First-principles data

Task: estimate the r2SCAN result for an O atom (bonded to 3 In; 3.11 Å from the defect) at an O vacancy holding one H (charge -1; as H on metal; the missing O was bonded to 4 In; nearest metals In at 2.0 Å, In at 2.0 Å, In at 2.5 Å, In at 2.5 Å and Zn at 3.4 Å) in a-In–Ga–Zn–O with cation ratio In:Ga:Zn = 10:1:1 (remark: such values missed their lab check; a learned potential made the glass; it may ionize in a larger cell; metals trap two of the electrons, and in HSE06 such forms are almost never as stable as charge +1).
Answer: electric quadrupole coupling constant C_Q of the O-17 nucleus 4.02 MHz and asymmetry parameter η of the electric field gradient tensor 0.12

Task: estimate the DD-PBE0 on HSE06 geometries result for Cd on Ga's site next to Mg on Ga's site in wurtzite GaN (space group P63mc) (charge -1, spin 1/2, about Cs symmetry, nucleus: Cd with 4 N at 2.14 to 2.25 Å, part of the defect, 2.25 Å from the atom with the most spin).
Answer: spin-up minus spin-down electron count in the atom's Voronoi cell 0.048 electrons

Task: estimate the r²SCAN+rVV10 result for (001)-oriented polar orthorhombic ZrO2 (space group Pca2_1) between short-circuited (0001)-oriented hafnium electrodes (8-cation-plane film, Hf (hcp) strained to match, abrupt contacts, single-domain state, P vs. cubic fluorite) (remark: not checked against measurements).
Answer: ratio of the out-of-plane polarization in the middle of the film to that of the bulk 97 %

Task: estimate the r2SCAN result for P42/nmc Hf0.5Zr0.5O2 containing 3.12 cation% Al, 3.12 cation% Gd and compensating vacancies on 1.56% of O sites (no applied stress, one SQS realization with cell contents Hf15Zr15AlGdO63) (remark: not checked against measurements).
Answer: pseudocubic lattice parameter, shortest axis 5.087 angstrom, second-longest pseudocubic lattice parameter 5.089 angstrom and largest of the three pseudocubic cell lengths 5.211 angstrom

Task: estimate the DD-PBE0 + transition-state theory with r²SCAN prefactors result for oxygen interstitial (O_i) in a-In-Ga-Zn-O with In:Ga:Zn = 2:1:2 (mean across sites) (remark: a learned potential made the glass; not checked against measurements; it may sooner change its charge at some sites; a lower hop is often missed).
Answer: log10 of the lowest-barrier hop rate per second, charge -2, spare oxide ion moving on, at 100 °C 4.7, log10 of the lowest-barrier hop rate per second, charge -2, spare oxide ion moving on, at 250 °C 7.0 and log10 of the lowest-barrier hop rate per second, charge -2, spare oxide ion moving on, at 400 °C 8.2

Task: estimate the optB88-vdW//rev-vdW-DF2 result for the reaction Ir(CH2CHCHCH2)(Cp)* + O* → Ir(CH2CHCHCH2)* + cyclo[CH(O)CHCHCHCH]* on Ir(100) (remark: this method puts whole depositions too far uphill).
Answer: reaction energy relative to isolated adsorbed species, without coadsorbate interactions -3.62 eV

Task: estimate the HSE06 on r²SCAN geometries result for a Ga atom (bonded to 4 O at 1.83 to 1.91 Å) (the higher in coupling of 2 such) in a-In–Ga–Zn–O with cation ratio In:Ga:Zn = 2:3:1 (pristine, quenched model 5) (remark: such values missed their lab check; a learned potential made the glass).
Answer: quadrupole interaction constant C_Q of the ⁷¹Ga nucleus -15.0 MHz

Q: What does HISS give for a complex of the Cu interstitial and Sc at the Hf position (Cu_{i}–Sc_{Hf}) in monoclinic HfO2 (space group P21/c, #14) (μ_tot(q = +1) = 1 μB, μ_tot(q = 0) = 0 μB)?
A: The configuration coordinate displacement ΔQ for the +1/0 transition is 5.43 amu^½ Å and the ΔR_max between charge states +1 and 0 is 0.57 angstrom.

Q: What does HSE06 on r²SCAN geometries give for an In atom (bonded to 5 O; 3.84 Å from the defect) at an O vacancy holding one H (charge +1; as H on metal; the missing O was bonded to 4 Zn; nearest metals Zn at 1.9 Å, Zn at 1.9 Å, Zn at 1.9 Å, Zn at 2.2 Å and Ga at 3.4 Å) in a-In–Ga–Zn–O with cation ratio In:Ga:Zn = 5:1:6 (remark: such values missed their lab check, which had only other elements; a learned potential made the glass)?
A: The nuclear quadrupole interaction constant C_Q(¹¹⁵In) is -226 MHz.

Task: estimate the HSE06 on r²SCAN geometries result for ZnO:Bi (P63mc, [Bi] = 1.2×10²¹ cm⁻³, 2.78% of Zn sites) (neutral dopants in a periodic supercell, undoped r2SCAN lattice parameters, without SOC) (remark: this method missed its lab check).
Answer: optical effective mass along the c axis (undoped host, rigid bands, same electron concentration) 0.435 m0 and optical effective mass normal to c of the undoped host at the same electron density in the rigid-band approximation 0.453 m0

Task: estimate the RPBE//rev-vdW-DF2 result for the reaction Mo((CH3)3CN)2(N(CH3)2)2* → Mo((CH3)3CN)(N(CH3)2)2* + (CH3)3CN* on Mo(110) precovered with 14.3 Al per nm² (1.75 nm² cell) (remark: the saddle has no imaginary mode on a rigid slab).
Answer: Ea,app (from the gas-phase reactant) 1.80 eV and coverage-induced shift of the transition-state energy from its clean-surface value, both relative to the gas phase 2.02 eV

Q: What does RPBE//r²SCAN+rVV10 give for the reaction SbCl3(g) → SbCl2* + Cl* (dissociative adsorption) at the two atoms of one dimer (bare Ge and bare Ge) on Ge(001)-(2×1):H surface, apart from the reacting sites (slab model with a 2.56 nm² lateral cell) (remark: not checked against measurements)?
A: The E_ads before reaction (negative = bound) is 0.30 eV and the ΔE_rxn from the separated reactants to the product is -0.98 eV.